First-principles data

compound  space group  case  functional  remark  result
BaCu2P2  P4/nmm  +3% biaxial strain in the (001) plane  PBEsol  doubtful  energy difference ΔE with respect to the unstrained lattice 13.78 meV atom⁻¹
cubic GaCoMnTi  No. 216  -2.4% biaxial strain parallel to (001), zero out-of-plane strain  MACE-MPA-0 (machine-learned potential)  -  energy difference ΔE with respect to the unstrained lattice 16.04 meV atom⁻¹; average in-plane normal stress (+ tensile, − compressive) -8.979 GPa
rhombohedral VTa2HfC3  No. 160  +2% biaxial strain parallel to (0001), zero out-of-plane strain  MACE-MPA-0 (machine-learned potential)  -  energy difference ΔE with respect to the unstrained lattice 18.67 meV atom⁻¹; average in-plane normal stress (+ tensile, − compressive) 11.89 GPa
tetragonal KNbO3 (potassium niobate)  No. 99  +1% (110) biaxial strain  PET-OMAD-S+D3(BJ) (machine-learned potential)  -  energy difference ΔE with respect to the unstrained lattice 2.009 meV atom⁻¹; average in-plane normal stress (+ tensile, − compressive) 2.503 GPa